DFT results

The reaction O-[C4H12NSi]* + Ru(acac)3 → O-Ru(acac)2* + [C4H12NSi]acac (Ru(acac)3 = tris(acetylacetonato)ruthenium) at a full inhibitor layer of bis(dimethylamino)dimethylsilane (bound by SiMe2(NMe2)2 + H* → SiC4H12N* + C2H7N; 2.1 per nm²), less one molecule per cell, on amorphous SiO2 with 4.1 OH/nm² (1.45 nm² supercell) was studied in rev-vdW-DF2//r²SCAN+rVV10 (remark: not checked against measurements; one patch of a glass that a learned potential made; the reference layer relaxed to a lower form; the slab has a lower form), where its ETS relative to the separated reactants equals 2.49 eV, its ETS − EIS, with the adsorbed state as initial state (IS) equals 3.58 eV, its energy change of reaction from isolated reactants to adsorbed products equals 1.34 eV and its overall reaction energy, separated reactants to separated products equals 1.70 eV.